When a Zn atom (bonded to 4 O at 1.92 to 2.26 Å; 2.6 Å from the defect's centre; 0.9 Å into the amorphous In3GaZn2O8 from the interface) at an O vacancy (charge +2; 0.4 Å into the amorphous Al2O3 from the interface) in a stack of a-Al2O3-coated a-In3GaZn2O8 is calculated with HSE06 ΔSCF (remark: atoms' shifts narrowly missed their lab check; one small model of the interface; includes a wider rearrangement of the stack), the core-level Zn 2p binding-energy shift (relative to the mean line inside the amorphous In3GaZn2O8 without the defect) is 1.02 eV. We ran HSE06 ΔSCF on r2SCAN geometries on the nearest metal to an H on metal at an O vacancy holding one H (charge +1) in indium zinc oxide (amorphous, 1 In per 3 Zn) (remark: not checked against measurements; a learned potential made the glass; without the cell's charged background, about 0.2 eV higher per unit of positive charge; some sites aren't minima in HSE06; some sites include a lasting rearrangement of the glass) and found that its core-level Zn 2p binding-energy shift (relative to its element's mean in the defect-free film, mean over 20 sites where that is Zn) is 0.39 eV, its core-level Zn 2p binding-energy shift (relative to its element's mean in the defect-free film, lowest of 20 sites where that is Zn) is 0.08 eV and its core-level Zn 2p binding-energy shift (relative to its element's mean in the defect-free film, highest of 20 sites where that is Zn) is 1.07 eV.